According to MACE-MPA-0 (machine-learned potential), rhombohedral Ag3In2Sn3 (space group R-3m, rhombohedral) has an elastic modulus C44 of 15.04 GPa, a Poisson's ratio from the Hill-averaged bulk and shear moduli of 0.411, a longitudinal wave velocity of the polycrystalline aggregate of 2.748 km s⁻¹, an aggregate shear-wave velocity V_S of 1.067 km s⁻¹ and a θ_D^el of 125.2 K.

At the MACE-MPA-0 (machine-learned potential) level, Hf4MoN3 (space group P63/mmc) shows an elastic modulus C44 of 85.10 GPa, a Poisson's ratio from the Hill-averaged bulk and shear moduli of 0.336, a longitudinal wave velocity of the polycrystalline aggregate of 5.375 km s⁻¹, an aggregate shear-wave velocity V_S of 2.672 km s⁻¹ and a θ_D^el of 374.6 K.

At the EAM (force field) level, tetragonal ordered W0.625Mo0.375 (space group P4/mmm, tetragonal) shows an elastic modulus C44 of 139.1 GPa, a Poisson's ratio from the Hill-averaged bulk and shear moduli of 0.289, a longitudinal wave velocity of the polycrystalline aggregate of 5.516 km s⁻¹, an aggregate shear-wave velocity V_S of 3.004 km s⁻¹ and a θ_D^el of 396.8 K.

According to PET-OMat-S (machine-learned potential), CdGeS2 (space group P4/mmm) has an elastic modulus C44 of 27.06 GPa, a Poisson's ratio from the Hill-averaged bulk and shear moduli of 0.276, a longitudinal wave velocity of the polycrystalline aggregate of 4.756 km s⁻¹, an aggregate shear-wave velocity V_S of 2.644 km s⁻¹ and a θ_D^el of 320.3 K.